AFQMC on cohesion (against r2SCAN) run on triclinic LiCdBO3 in P-1 finished: cohesive energy correction ΔE_coh from AFQMC = -0.03 eV atom⁻¹
AFQMC on cohesion (against r2SCAN) run on tetragonal Be2SiON2 in I-4m2 finished: cohesive energy correction ΔE_coh from AFQMC = -0.06 eV atom⁻¹
AFQMC on cohesion (against r2SCAN) run on chalcopyrite BeCN2 in I-42d finished: cohesive energy correction ΔE_coh from AFQMC = -0.03 eV atom⁻¹
AFQMC on cohesion (against r2SCAN) run on monoclinic BeBCN3 in P21 finished: cohesive energy correction ΔE_coh from AFQMC = -0.09 eV atom⁻¹
AFQMC on cohesion (against r2SCAN+rVV10) run on tetragonal BaBeO2 in I4/mcm finished: cohesive energy correction ΔE_coh from AFQMC = -0.22 eV atom⁻¹
AFQMC on cohesion (against r2SCAN) run on gamma-P3N5 finished: cohesive energy correction ΔE_coh from AFQMC = 0.05 eV atom⁻¹
AFQMC on cohesion (against r2SCAN) run on tetragonal CsCuH4 in P4/mmm finished: cohesive energy correction ΔE_coh from AFQMC = -0.09 eV atom⁻¹
AFQMC on cohesion (against r2SCAN) run on orthorhombic BeSiN2 in Pmc21 finished: cohesive energy correction ΔE_coh from AFQMC = 0.00 eV atom⁻¹
AFQMC on cohesion (against r2SCAN+rVV10) run on monoclinic ordered SrSe0.25S0.75 in C2/m finished: cohesive energy correction ΔE_coh from AFQMC = -0.18 eV atom⁻¹
AFQMC on cohesion (against r2SCAN) run on cubic CsRbO in F-43m finished: cohesive energy correction ΔE_coh from AFQMC = 0.04 eV atom⁻¹
AFQMC on cohesion (against r2SCAN) run on antifluorite Rb2O in Fm-3m finished: cohesive energy correction ΔE_coh from AFQMC = 0.04 eV atom⁻¹
AFQMC on cohesion (against r2SCAN) run on tetragonal CaCN2 in I4/mcm finished: cohesive energy correction ΔE_coh from AFQMC = -0.11 eV atom⁻¹
AFQMC on cohesion (against r2SCAN) run on CdGeO3 ilmenite in R-3 finished: cohesive energy correction ΔE_coh from AFQMC = 0.02 eV atom⁻¹
AFQMC on cohesion (against r2SCAN) run on trigonal Rb2LiAlH6 in P-3m1 finished: cohesive energy correction ΔE_coh from AFQMC = 0.02 eV atom⁻¹
AFQMC on cohesion (against r2SCAN) run on trigonal SrZn2N2 in P-3m1 finished: cohesive energy correction ΔE_coh from AFQMC = -0.03 eV atom⁻¹
AFQMC on cohesion (against r2SCAN+rVV10) run on cubic AgI in Fm-3m finished: cohesive energy correction ΔE_coh from AFQMC = -0.11 eV atom⁻¹